Simulation summary

Calculations on Ti-doped m-ZrO2 (P21/c), 12.5 cat% Ti (clamped to the polar phase's (001) plane at +2% biaxial strain, in its own lowest orientation, one quasi-random Zr28Ti4O64 cell) with r²SCAN+rVV10 yield a d_mean(Ti), bond length of 2.001 Å.
With r²SCAN+rVV10, we obtain for rutile TiO2 with 1 Ti replaced by In and 1 O by Cl in a supercell of 16 formula units (lowest arrangement found, stress-free, space group Cm) (remark: not checked against measurements; the rutile cell can't hold a distortion that may lower it) an average bond length at the Ti sites of 1.944 Å, a shortest Ti bond length of 1.785 Å, an effective coordination number (ECoN) of Ti of 5.5, a maximum titanium offset with respect to its site in the ideal structure of 0.39 Å, an average bond length at the In sites of 2.135 Å and a shortest In bond length of 2.120 Å.
Calculations on an anatase cell of 12 TiO2 units with 4 of its Ti sites occupied by P and 1 left vacant (lowest arrangement found, stress-free, space group P1) with r²SCAN+rVV10 (remark: not checked against measurements; the anatase cell is partly reconstructed) yield an average bond length at the Ti sites of 1.916 Å, an effective coordination number (ECoN) of Ti of 5.2, an average bond length at the P sites of 1.534 Å and an effective coordination number (ECoN) of P of 4.
Calculations on rutile TiO2 with 1 Ti replaced by Lu and 1 interstitial hydrogen in a supercell of 16 formula units (lowest arrangement found, stress-free, space group P1) with r²SCAN+rVV10 (remark: not checked against measurements; the rutile cell can't hold a distortion that may lower it) yield an average bond length at the Ti sites of 1.951 Å, a shortest Ti bond length of 1.845 Å, an effective coordination number (ECoN) of Ti of 5.8, a maximum titanium offset with respect to its site in the ideal structure of 0.21 Å, an average bond length at the Lu sites of 2.142 Å and a shortest Lu bond length of 2.134 Å.